Computed values

AgGa5S4Se4 (space group No. 111), temp. 600 K / r²SCAN / lattice thermal conductivity along the a axis within a single 100 nm grain: 1.4 W/mK / b-axis lattice thermal conductivity of a single 100 nm grain: 1.4 W/mK / lattice contribution to the thermal conductivity along c within one grain of size 100 nm: 0.37 W/mK
CrMnO6Y2 (space group No. 14) / r2SCAN+U / phonon free energy at 50 K: 66 meV per atom / phonon free energy at 100 K: 65 meV per atom / phonon free energy at 200 K: 57 meV per atom / phonon free energy at 298 K: 43 meV per atom / phonon free energy at 600 K: -39 meV per atom / phonon free energy at 1000 K: -203 meV per atom
rhombohedral B4C (space group R-3m), at 600 K / r²SCAN / wavenumber below which modes carry 50% of the heat in a polycrystal with 100 nm grains: 272 cm^-1 / wavenumber below which modes carry 90% of the heat in a polycrystal with 100 nm grains: 554 cm^-1
AgErSn (space group No. 186), n-type carriers / HSE06 / Seebeck coefficient S at T = 600 K and doping concentration 1e+18 cm⁻³: -20 μV K⁻¹ / Seebeck coefficient S at T = 600 K and doping concentration 1e+19 cm⁻³: -20 μV K⁻¹ / Seebeck coefficient S at T = 600 K and doping concentration 1e+20 cm⁻³: -21 μV K⁻¹ / Seebeck coefficient S at T = 600 K and doping concentration 1e+21 cm⁻³: -22 μV K⁻¹